Relaxed structures from a DFT study of Mg on Si's site next to Mg on Si's site in Si3N4 (P63/m)

They can include metastable forms, forms that only their symmetry keeps from distorting, and reference structures, such as a clean host or a free molecule. Many lattices were held, and may come from another functional. Learned potentials proposed many of the starting structures, and made any amorphous part.

A supercell with the defect (2 Mg, 192 N and 142 Si atoms, charge -2), relaxed in r2SCAN:
336
Lattice="7.6055 -13.173 5.8122 -7.6055 -13.173 -5.8122 15.2109 0 -5.8122" pbc="T T T"
N 10.376 -17.574 -9.453
Si 7.815 -15.845 -9.433
N 6.225 -15.143 -9.441
N 2.403 -13.39 -9.45
N 9.995 -13.374 -9.439
Si 5.182 -12.024 -9.436
Si 9.818 -11.649 -9.441
N 6.587 -11.016 -9.441
N 10.022 -8.557 -9.443
Si 11.184 -17.081 -7.996
N 3.806 -15.37 -8.014
N 11.396 -15.366 -8.003
N 8.614 -15.338 -7.981
Si 5.396 -14.694 -7.98
Si 2.421 -14.333 -7.999
Si 10.023 -14.324 -7.986
N 5.216 -12.972 -7.982
N 8.979 -11.209 -7.986
Si 7.388 -10.517 -7.987
N 7.588 -8.812 -7.988
Si 9.177 -8.13 -7.982
N 2.786 -17.583 -6.563
N 13.813 -15.162 -6.553
N 2.398 -13.384 -6.557
Si 8.991 -5.431 -6.555
N 14.194 -24.176 -6.53
Si 11.616 -22.428 -6.542
N 10.038 -21.71 -6.538
N 6.186 -19.958 -6.539
N 13.767 -19.983 -6.532
Si 8.983 -18.601 -6.538
Si 13.582 -18.257 -6.539
Si 6.013 -18.234 -6.538
N 7.604 -17.56 -6.541
N 10.369 -17.566 -6.541
Si 0.213 -15.849 -6.54
Si 7.813 -15.845 -6.524
N -1.37 -15.14 -6.541
N 6.226 -15.145 -6.524
N -5.2 -13.368 -6.528
N 9.992 -13.378 -6.531
Si -2.422 -12.013 -6.539
Si 5.183 -12.026 -6.525
Si 12.799 -12.024 -6.54
Si 2.21 -11.661 -6.542
Si 9.819 -11.653 -6.533
N -1.017 -10.998 -6.543
N 3.803 -10.986 -6.535
N 6.587 -11.01 -6.53
N 11.412 -10.984 -6.537
N 14.194 -10.994 -6.545
Si 4.012 -9.269 -6.534
Si 11.621 -9.267 -6.54
N 2.43 -8.562 -6.54
N 10.032 -8.576 -6.535
N 6.178 -6.797 -6.538
N 13.795 -6.789 -6.535
Si 13.627 -5.065 -6.546
N 10.411 -4.395 -6.534
N 13.846 -1.963 -6.534
N 11.416 -2.194 -5.172
Si 14.999 -23.673 -5.08
N 7.609 -21.957 -5.093
N 12.426 -21.957 -5.083
N 15.204 -21.965 -5.081
Si 9.201 -21.275 -5.086
Si 6.226 -20.913 -5.089
Si 13.822 -20.925 -5.084
N 9.014 -19.551 -5.085
N 5.183 -17.785 -5.094
N 12.736 -17.819 -5.085
Si 3.593 -17.091 -5.107
Si 11.18 -17.078 -5.083
N -3.807 -15.367 -5.094
N 1.014 -15.351 -5.097
N 3.8 -15.373 -5.096
N 11.402 -15.364 -5.083
N 8.61 -15.339 -5.068
Si -2.212 -14.692 -5.089
Si 5.389 -14.699 -5.06
Si 13.014 -14.706 -5.088
Si -5.182 -14.322 -5.078
Si 2.415 -14.334 -5.103
Si 10.024 -14.328 -5.076
N -2.397 -12.965 -5.089
N 5.221 -12.973 -5.074
N 12.824 -12.972 -5.085
N 1.376 -11.203 -5.098
N 8.981 -11.201 -5.081
Si -0.206 -10.497 -5.089
Si 7.396 -10.495 -5.081
Si 15.012 -10.495 -5.093
N 0.003 -8.784 -5.088
N 4.824 -8.769 -5.083
N 7.607 -8.777 -5.087
N 12.425 -8.762 -5.086
N 15.204 -8.772 -5.082
Si 1.594 -8.108 -5.086
Si 9.201 -8.102 -5.089
Si 6.221 -7.741 -5.088
Si 13.825 -7.737 -5.086
N 9.036 -6.375 -5.089
N 12.798 -4.605 -5.087
Si 11.212 -3.918 -5.096
Si 13.005 -1.512 -5.084
N -0.004 -17.561 -3.654
N 2.787 -17.597 -3.69
Si 15.418 -15.902 -3.663
N 2.388 -13.385 -3.682
Si 9.816 -24.837 -3.636
N 6.587 -24.174 -3.635
N 11.406 -24.16 -3.627
Si 4.013 -22.436 -3.635
Si 11.619 -22.442 -3.63
N 2.427 -21.742 -3.642
N 10.037 -21.733 -3.636
N -1.407 -19.959 -3.63
N 6.204 -19.967 -3.642
N 13.76 -19.99 -3.629
Si 1.379 -18.606 -3.64
Si 8.978 -18.6 -3.63
Si 16.528 -18.647 -3.605
Si 13.577 -18.263 -3.631
Si -1.591 -18.234 -3.627
Si 6.005 -18.237 -3.627
N 7.601 -17.562 -3.643
N 10.369 -17.567 -3.627
N 15.144 -17.614 -3.591
Si 0.211 -15.843 -3.63
Si 7.796 -15.843 -3.612
N 13.818 -15.164 -3.621
N -1.387 -15.149 -3.643
N 6.208 -15.149 -3.595
N 9.991 -13.377 -3.625
Si -2.422 -12.014 -3.633
Si 5.191 -12.025 -3.619
Si 12.801 -12.021 -3.635
Si 2.211 -11.663 -3.637
Si 9.818 -11.653 -3.628
Si 17.408 -11.564 -3.604
N -3.804 -10.972 -3.634
N -1.022 -10.993 -3.639
N 3.809 -10.984 -3.631
N 6.588 -10.99 -3.63
N 11.412 -10.981 -3.631
N 14.198 -10.989 -3.63
Si 4.015 -9.267 -3.627
Si 11.619 -9.265 -3.635
Si -3.598 -9.249 -3.635
N 2.435 -8.552 -3.635
N 10.035 -8.559 -3.635
N 17.638 -8.526 -3.632
N -1.377 -6.803 -3.621
N 6.202 -6.788 -3.638
N 13.785 -6.782 -3.636
Si 1.402 -5.44 -3.629
Si 8.996 -5.428 -3.641
Si 16.59 -5.43 -3.634
Si 6.019 -5.065 -3.635
Si 13.621 -5.06 -3.634
N 2.805 -4.414 -3.631
N 7.612 -4.392 -3.631
N 10.397 -4.4 -3.643
N 15.211 -4.386 -3.627
Si 7.821 -2.678 -3.636
N 6.243 -1.963 -3.635
N 17.876 -17.715 -3.465
N 17.538 -13.189 -3.453
N 19.091 -15.347 -2.66
N 8.98 -24.388 -2.185
Si 7.398 -23.676 -2.184
N -0.009 -21.972 -2.176
N 7.613 -21.965 -2.195
N 12.424 -21.952 -2.174
N 4.824 -21.939 -2.186
Si 1.578 -21.289 -2.192
Si 9.202 -21.281 -2.182
Si -1.375 -20.911 -2.176
Si 6.232 -20.919 -2.188
Si 13.826 -20.925 -2.177
N 1.333 -19.597 -2.225
N 9.027 -19.558 -2.183
N -2.463 -17.808 -2.187
N 5.18 -17.79 -2.189
N 12.754 -17.805 -2.171
Si 18.799 -17.195 -2.238
Si 3.559 -17.118 -2.195
Si 11.185 -17.083 -2.173
N 11.39 -15.365 -2.168
N 16.236 -15.365 -2.181
N 0.991 -15.334 -2.192
N 8.584 -15.319 -2.155
Si -2.213 -14.698 -2.182
Si 12.994 -14.699 -2.185
Si 2.398 -14.303 -2.188
Si 10.008 -14.327 -2.169
Si 17.555 -14.247 -2.224
N -2.398 -12.968 -2.185
N 5.252 -12.966 -2.168
N 12.814 -12.968 -2.178
N 8.98 -11.199 -2.176
N 1.384 -11.128 -2.215
Si -0.207 -10.487 -2.188
Si 7.393 -10.494 -2.175
Si 14.988 -10.463 -2.17
N -2.786 -8.761 -2.178
N -0.003 -8.773 -2.167
N 7.61 -8.776 -2.183
N 12.423 -8.759 -2.181
N 4.825 -8.742 -2.183
N 15.193 -8.749 -2.181
Si 1.594 -8.113 -2.179
Si 9.201 -8.104 -2.184
Si 16.796 -8.101 -2.178
Si -1.381 -7.737 -2.179
Si 6.23 -7.733 -2.183
Si 13.815 -7.724 -2.182
N 1.428 -6.387 -2.177
N 9.025 -6.379 -2.19
N 16.617 -6.373 -2.179
N 5.185 -4.615 -2.18
N 12.787 -4.611 -2.183
Si 3.601 -3.909 -2.178
Si 11.202 -3.913 -2.191
N 3.828 -2.193 -2.18
N 8.626 -2.178 -2.184
Si 5.411 -1.516 -2.182
N 16.517 -19.614 -2.138
N 3.783 -15.378 -2.109
Si 5.367 -14.697 -2.121
N 16.592 -11.063 -2.135
N 2.657 -17.623 -0.917
N 2.471 -13.259 -0.908
Si 1.34 -18.613 -0.769
N -0.066 -17.605 -0.775
N 7.624 -17.564 -0.767
Si 2.229 -11.627 -0.763
Si 2.213 -24.817 -0.722
N 3.804 -24.142 -0.728
Si 4.01 -22.421 -0.728
N 2.42 -21.732 -0.733
N 6.228 -19.984 -0.748
Si 8.988 -18.601 -0.73
Si 6.014 -18.247 -0.715
Si 13.619 -18.242 -0.732
N 10.393 -17.586 -0.718
N 15.212 -17.565 -0.714
Si 0.208 -15.89 -0.719
Si 7.791 -15.856 -0.696
Si 15.427 -15.851 -0.739
N 13.838 -15.144 -0.729
N 10 -13.372 -0.719
N 17.616 -13.391 -0.709
Si 5.172 -12.007 -0.722
Si 12.786 -12.019 -0.729
Si 20.39 -12.005 -0.714
Si 9.812 -11.65 -0.722
Si 17.419 -11.648 -0.736
N 6.588 -10.985 -0.726
N 11.405 -10.976 -0.725
N 14.18 -10.988 -0.724
N 19.011 -10.974 -0.72
N 3.824 -10.931 -0.721
Si 11.619 -9.261 -0.727
Si 4.024 -9.233 -0.721
N 10.035 -8.558 -0.731
N 2.435 -8.537 -0.724
N 6.211 -6.783 -0.731
Si 1.389 -5.436 -0.729
Si 8.989 -5.432 -0.735
Si 6.018 -5.063 -0.726
N 0.01 -4.393 -0.71
N 2.792 -4.415 -0.728
N 7.608 -4.39 -0.737
Si 0.235 -2.686 -0.715
N 6.18 -15.146 -0.631
N 1.373 -24.378 0.731
N 4.82 -21.925 0.726
Si 1.58 -21.264 0.721
Si 6.229 -20.901 0.723
N 1.346 -19.565 0.713
N 9.029 -19.555 0.725
N 5.304 -17.829 0.72
N 12.791 -17.786 0.727
Mg 3.494 -17.067 0.732
Si 11.205 -17.085 0.725
N 0.948 -15.491 0.718
N 8.672 -15.378 0.725
N 11.423 -15.367 0.732
N 16.231 -15.355 0.726
Si 13.011 -14.693 0.722
Si 10.043 -14.329 0.727
Si 17.625 -14.334 0.722
N 12.819 -12.968 0.725
N 20.424 -12.967 0.733
N 5.228 -12.934 0.738
N 8.976 -11.204 0.732
N 16.582 -11.218 0.729
N 1.394 -11.144 0.709
Si 7.389 -10.495 0.729
Si 15.002 -10.501 0.724
N 7.608 -8.778 0.726
N 12.429 -8.764 0.724
N 4.824 -8.715 0.726
Si 1.587 -8.103 0.724
Si 9.199 -8.103 0.722
Si 6.237 -7.724 0.728
N 1.404 -6.377 0.727
N 9.012 -6.383 0.708
N 5.176 -4.617 0.725
Si 3.593 -3.912 0.725
N 1.014 -2.164 0.741
Mg 2.428 -14.239 0.752
Si 5.475 -14.648 0.9
N 3.98 -15.282 1.575
Si 6.044 -18.24 2.141
N 7.654 -17.564 2.22
Si 7.923 -15.871 2.21
N 10.004 -13.383 2.187
Si 5.15 -11.978 2.181
Si 12.789 -12.018 2.177
Si 9.813 -11.656 2.183
N 6.582 -10.99 2.183
N 11.407 -10.981 2.178
N 3.806 -10.911 2.182
Si 4.019 -9.214 2.177
N 6.462 -15 2.257
N 5.215 -17.777 3.627
Si 5.513 -14.625 3.618
Si 10.061 -14.322 3.65
N 12.819 -12.965 3.632
N 5.219 -12.936 3.644
N 8.977 -11.209 3.636
Si 7.388 -10.506 3.635
N 4.82 -8.744 3.636
N 8.708 -15.388 3.68

A supercell with the defect (1 Mg, 192 N and 143 Si atoms, charge -2), relaxed in r2SCAN:
336
Lattice="7.6055 -13.173 5.8122 -7.6055 -13.173 -5.8122 15.2109 0 -5.8122" pbc="T T T"
N 6.228 -15.147 -9.452
N 9.981 -13.378 -9.503
N 6.579 -10.989 -9.45
N 10.393 -17.591 -9.444
Si 7.824 -15.846 -9.438
N 2.39 -13.376 -9.446
Si 5.184 -12.017 -9.445
Si 9.811 -11.658 -9.448
N 10.04 -8.546 -9.446
Si 11.195 -17.074 -7.979
N 3.793 -15.369 -8.005
N 8.625 -15.359 -7.999
N 11.409 -15.364 -8.026
Si 5.391 -14.697 -7.997
Si 2.419 -14.328 -7.994
Si 10.021 -14.298 -8.013
N 5.208 -12.967 -7.996
N 8.988 -11.114 -8.028
Si 7.396 -10.484 -7.999
N 7.599 -8.769 -7.984
Si 9.198 -8.109 -7.99
N 10.051 -13.257 -6.74
N 7.595 -17.589 -6.583
N 6.202 -15.162 -6.558
N 13.887 -15.111 -6.557
N -5.215 -13.379 -6.554
Si 9.828 -11.634 -6.576
N 14.19 -24.169 -6.541
Si 11.619 -22.431 -6.538
N 10.033 -21.732 -6.539
N 6.187 -19.971 -6.535
N 13.825 -19.983 -6.55
Si 8.988 -18.601 -6.541
Si 13.624 -18.258 -6.537
Si 6.016 -18.244 -6.542
N 2.782 -17.582 -6.539
N 10.403 -17.618 -6.541
Si 7.813 -15.854 -6.521
Si 0.21 -15.846 -6.539
N -1.374 -15.143 -6.54
N 2.391 -13.379 -6.54
Si -2.421 -12.021 -6.537
Si 5.195 -12.021 -6.538
Si 12.765 -12.025 -6.535
Si 2.214 -11.654 -6.538
N -1.019 -10.997 -6.539
N 3.806 -10.981 -6.538
N 6.591 -10.993 -6.542
N 14.187 -10.998 -6.54
N 11.424 -10.937 -6.537
Si 4.015 -9.264 -6.537
Si 11.628 -9.242 -6.534
N 2.428 -8.563 -6.537
N 10.04 -8.536 -6.538
N 6.19 -6.788 -6.534
N 13.813 -6.787 -6.542
Si 8.985 -5.433 -6.539
Si 13.619 -5.066 -6.539
N 10.39 -4.413 -6.539
N 13.836 -1.971 -6.541
Si 15.003 -23.671 -5.087
N 7.605 -21.956 -5.084
N 15.214 -21.957 -5.086
N 12.427 -21.931 -5.085
Si 9.195 -21.273 -5.086
Si 6.22 -20.916 -5.085
Si 13.834 -20.913 -5.085
N 9.004 -19.557 -5.085
N 12.79 -17.902 -5.087
N 5.175 -17.798 -5.085
Si 3.597 -17.085 -5.086
Si 11.234 -17.099 -5.087
N 11.569 -15.492 -5.086
N -3.804 -15.37 -5.106
N 3.802 -15.369 -5.086
N 8.512 -15.433 -5.085
N 1.02 -15.348 -5.089
Si -2.213 -14.694 -5.083
Si 5.41 -14.705 -5.086
Si 13.018 -14.719 -5.087
Si -5.19 -14.33 -5.105
Si 2.426 -14.331 -5.087
Mg 10.066 -14.267 -5.086
N -2.387 -12.968 -5.088
N 5.218 -12.971 -5.085
N 12.824 -12.974 -5.086
N 1.376 -11.203 -5.086
N 9.001 -11.186 -5.086
Si -0.211 -10.498 -5.085
Si 7.419 -10.509 -5.086
Si 14.989 -10.504 -5.086
N 0.001 -8.781 -5.087
N 4.82 -8.76 -5.084
N 7.605 -8.78 -5.084
N 15.213 -8.783 -5.087
N 12.429 -8.725 -5.085
Si 1.593 -8.106 -5.086
Si 9.198 -8.106 -5.086
Si 6.226 -7.741 -5.085
Si 13.839 -7.732 -5.085
N 9.009 -6.379 -5.085
N 12.78 -4.618 -5.087
Si 11.196 -3.913 -5.087
N 11.407 -2.195 -5.091
Si 13.002 -1.522 -5.087
Si 9.815 -24.825 -3.633
N 6.587 -24.171 -3.633
N 11.406 -24.149 -3.634
Si 4.015 -22.437 -3.633
Si 11.619 -22.431 -3.632
N 2.432 -21.728 -3.633
N 10.032 -21.732 -3.633
N -1.409 -19.965 -3.634
N 6.181 -19.974 -3.632
N 13.819 -19.978 -3.623
Si 1.381 -18.603 -3.632
Si 8.988 -18.601 -3.63
Si 16.593 -18.607 -3.632
Si 13.624 -18.254 -3.634
Si -1.595 -18.236 -3.626
Si 6.015 -18.244 -3.628
N 0 -17.565 -3.637
N 2.784 -17.585 -3.634
N 7.595 -17.59 -3.589
N 10.403 -17.618 -3.631
N 15.217 -17.567 -3.629
N 17.999 -17.588 -3.633
Si 7.813 -15.855 -3.649
Si 0.21 -15.846 -3.635
Si 15.433 -15.849 -3.627
N 6.203 -15.162 -3.614
N -1.371 -15.142 -3.637
N 13.888 -15.11 -3.616
N 2.392 -13.378 -3.634
N 17.604 -13.379 -3.632
Si -2.422 -12.021 -3.629
Si 5.195 -12.021 -3.633
Si 12.764 -12.025 -3.638
Si 2.212 -11.654 -3.632
Si 17.417 -11.654 -3.634
Si 9.826 -11.633 -3.596
N -3.801 -10.978 -3.638
N -1.02 -10.991 -3.636
N 3.806 -10.98 -3.632
N 6.591 -10.992 -3.629
N 14.187 -10.999 -3.634
N 11.423 -10.937 -3.635
Si -3.592 -9.264 -3.628
Si 4.015 -9.264 -3.633
Si 11.627 -9.243 -3.635
N 2.43 -8.559 -3.633
N 17.64 -8.56 -3.634
N 10.039 -8.536 -3.632
N -1.405 -6.79 -3.636
N 6.187 -6.786 -3.634
N 13.811 -6.787 -3.63
Si 1.381 -5.434 -3.633
Si 8.984 -5.433 -3.633
Si 16.593 -5.432 -3.629
Si 6.01 -5.062 -3.635
Si 13.622 -5.064 -3.631
N 2.784 -4.415 -3.633
N 7.604 -4.39 -3.631
N 10.385 -4.41 -3.636
N 15.21 -4.393 -3.649
Si 7.815 -2.674 -3.633
N 6.232 -1.969 -3.633
N 10.047 -13.257 -3.431
N 8.98 -24.377 -2.179
Si 7.394 -23.672 -2.18
N 0.005 -21.96 -2.187
N 7.605 -21.957 -2.179
N 4.822 -21.94 -2.177
N 12.425 -21.934 -2.177
Si 1.595 -21.28 -2.181
Si 9.198 -21.279 -2.178
Si -1.376 -20.92 -2.185
Si 6.223 -20.915 -2.181
Si 13.828 -20.911 -2.173
N 1.414 -19.556 -2.181
N 9.012 -19.563 -2.173
N 16.624 -19.554 -2.179
N -2.424 -17.791 -2.175
N 5.167 -17.799 -2.176
N 12.787 -17.789 -2.183
Si 3.59 -17.085 -2.179
Si 11.195 -17.073 -2.193
Si 18.801 -17.085 -2.18
N 1.037 -15.363 -2.19
N 3.799 -15.369 -2.167
N 8.625 -15.36 -2.172
N 16.251 -15.364 -2.17
N 19.018 -15.368 -2.18
Si -2.212 -14.691 -2.173
Si 5.393 -14.696 -2.175
Si 12.999 -14.69 -2.188
Si 2.423 -14.33 -2.182
Si 10.02 -14.297 -2.159
Si 17.635 -14.329 -2.178
N -2.365 -12.962 -2.187
N 5.209 -12.967 -2.175
N 12.845 -12.962 -2.173
N 1.374 -11.202 -2.181
N 16.583 -11.204 -2.18
Si -0.218 -10.502 -2.175
Si 7.394 -10.48 -2.172
Si 14.991 -10.502 -2.186
N 0.001 -8.782 -2.181
N 4.819 -8.759 -2.179
N 7.594 -8.762 -2.179
N 15.211 -8.785 -2.18
N -2.782 -8.745 -2.183
N 12.428 -8.749 -2.176
Si 1.592 -8.108 -2.18
Si 9.196 -8.107 -2.18
Si 16.801 -8.107 -2.181
Si -1.378 -7.738 -2.182
Si 6.218 -7.731 -2.181
Si 13.832 -7.739 -2.177
N 1.412 -6.384 -2.18
N 9.012 -6.378 -2.178
N 16.619 -6.39 -2.185
N 5.176 -4.615 -2.179
N 12.772 -4.625 -2.183
Si 3.59 -3.913 -2.18
Si 11.195 -3.913 -2.182
N 3.802 -2.197 -2.18
N 8.621 -2.174 -2.18
Si 5.394 -1.521 -2.18
N 11.409 -15.363 -2.147
N 8.987 -11.11 -2.144
Si 2.209 -24.828 -0.728
N 3.803 -24.153 -0.728
Si 4.014 -22.437 -0.724
N 2.431 -21.729 -0.727
N 6.192 -19.967 -0.727
Si 1.382 -18.606 -0.726
Si 8.988 -18.604 -0.729
Si 6.014 -18.239 -0.728
Si 13.615 -18.234 -0.731
N 0.006 -17.569 -0.732
N 2.785 -17.588 -0.725
N 7.604 -17.568 -0.71
N 10.393 -17.591 -0.728
N 15.211 -17.564 -0.722
Si 0.221 -15.849 -0.733
Si 7.824 -15.848 -0.733
Si 15.421 -15.847 -0.726
N 6.23 -15.146 -0.719
N 13.841 -15.142 -0.724
N 2.391 -13.378 -0.727
N 9.979 -13.377 -0.669
N 17.605 -13.376 -0.726
Si 5.183 -12.017 -0.726
Si 12.789 -12.021 -0.731
Si 20.394 -12.017 -0.726
Si 2.206 -11.654 -0.726
Si 9.81 -11.657 -0.724
Si 17.419 -11.651 -0.728
N 3.8 -10.977 -0.725
N 6.578 -10.988 -0.721
N 11.408 -10.979 -0.721
N 14.191 -10.993 -0.725
N 19.013 -10.976 -0.726
Si 4.014 -9.262 -0.726
Si 11.619 -9.265 -0.73
N 2.43 -8.556 -0.727
N 10.039 -8.544 -0.725
N 6.188 -6.787 -0.725
Si 1.381 -5.434 -0.725
Si 8.987 -5.431 -0.726
Si 6.011 -5.062 -0.723
N -0.001 -4.394 -0.733
N 2.784 -4.415 -0.727
N 7.604 -4.39 -0.727
Si 0.211 -2.679 -0.726
N 1.375 -24.368 0.715
N 4.822 -21.935 0.728
Si 1.595 -21.281 0.728
Si 6.224 -20.914 0.724
N 1.414 -19.556 0.726
N 9.017 -19.556 0.728
N 5.175 -17.791 0.727
N 12.782 -17.786 0.726
Si 3.591 -17.085 0.726
Si 11.194 -17.083 0.721
N 1.038 -15.367 0.726
N 3.806 -15.368 0.731
N 8.624 -15.361 0.737
N 11.407 -15.369 0.745
N 16.232 -15.349 0.729
Si 5.398 -14.695 0.727
Si 12.998 -14.694 0.722
Si 2.422 -14.331 0.726
Si 10.02 -14.33 0.746
Si 17.632 -14.328 0.726
N 5.212 -12.968 0.728
N 12.824 -12.968 0.728
N 20.422 -12.968 0.725
N 1.372 -11.202 0.727
N 8.98 -11.193 0.739
N 16.583 -11.204 0.726
Si 7.397 -10.497 0.728
Si 14.997 -10.497 0.724
N 4.822 -8.761 0.727
N 7.605 -8.779 0.726
N 12.427 -8.769 0.727
Si 1.591 -8.108 0.726
Si 9.2 -8.106 0.725
Si 6.224 -7.738 0.725
N 1.411 -6.384 0.726
N 9.013 -6.38 0.727
N 5.176 -4.616 0.729
Si 3.589 -3.911 0.732
N 1.018 -2.186 0.717
Si 6.012 -18.24 2.178
N 7.604 -17.568 2.186
Si 7.816 -15.853 2.18
N 6.232 -15.143 2.182
N 9.995 -13.378 2.194
Si 5.183 -12.018 2.18
Si 12.79 -12.021 2.178
Si 9.815 -11.655 2.182
N 3.801 -10.979 2.18
N 6.584 -10.997 2.181
N 11.408 -10.98 2.184
Si 4.013 -9.262 2.179
N 5.176 -17.79 3.632
N 8.624 -15.354 3.633
Si 5.397 -14.693 3.632
Si 10.025 -14.331 3.632
N 5.212 -12.967 3.633
N 12.821 -12.968 3.633
N 8.98 -11.201 3.633
Si 7.396 -10.501 3.632
N 4.823 -8.764 3.631
